DFT results

Sr2YMn3O8 (space group P4/mmm), at 300 K
functional: r2SCAN+U
remark: metallic, and in good metals electrons carry most of the heat; the lattice part leaves out scattering by electrons, so may be too high
phonon thermal conductivity in the a direction inside one 100 nm grain: 4.7 W m-1 K-1
lattice thermal conductivity along the b axis within a single 100 nm grain: 4.7 W m-1 K-1
c-axis lattice thermal conductivity of a single 100 nm grain: 2.1 W m-1 K-1